DFT results

At the derived from HSE06, and from the study of doping limits (r²SCAN, against HSE06's band edges) level, orthorhombic Al2 C1 O1 in Pna21 shows a span between the two doping limits of 1.85 eV.
At the derived from HSE06, and from the study of doping limits (r²SCAN, against HSE06's band edges) level, tetragonal I1 P1 S2 Zn4 in I-4 shows a span between the two doping limits of 0.55 eV.
According to derived from HSE06, and from the study of doping limits (r²SCAN+rVV10, against HSE06's band edges), triclinic Al1 K1 Se3 Si1 Te1 in P1 has a span between the two doping limits of 1.14 eV.
According to derived from HSE06, and from the study of doping limits (r²SCAN+rVV10, against HSE06's band edges), Li2Mg3BeIn2Te8 in C2 has a span between the two doping limits of 0.55 eV.